Within r2SCAN shifted to the HSE06 gap, ZnK₂PH (#11) is found to have a principal index of refraction at λ = 589 nm with vibration direction 9° from c of 2.24, a RI at 589 nm (almost normal to the bc plane) of 2.35 and a refractive index nb at 589 nm of 2.85.
Within r2SCAN meta-GGA, Al₄IrLa (#63) is found to have a 5d-projected electron count per La site in the occupied bands of 2.5, an EF-referenced center of mass of the occupied La 5d partial DOS of -2.33 eV, a 4f-projected electron count per La site in the occupied bands of 0.2, an EF-referenced center of mass of the occupied La 4f partial DOS of -1.61 eV, a 5d-projected electron count per Ir site in the occupied bands of 8.2 and an EF-referenced center of mass of the occupied Ir 5d partial DOS of -3.21 eV.
Within r2SCAN meta-GGA, PbCaTeO₆ (#149) is found to have a 5p-projected electron count per Te site in the occupied bands of 1.2, a DOS-weighted average of E − E_VBM over occupied Te 5p states of -4.79 eV, a 2p-projected electron count per O site in the occupied bands of 5.0 and a DOS-weighted average of E − E_VBM over occupied O 2p states of -1.93 eV.
Within r2SCAN+rVV10, Tl8SI3Cl3 (R-3m) is found to have a DOS-weighted average of E − E_VBM over occupied I 5p states of -1.83 eV, a 3p-projected electron count per Cl site in the occupied bands of 5.4 and a DOS-weighted average of E − E_VBM over occupied Cl 3p states of -2.83 eV.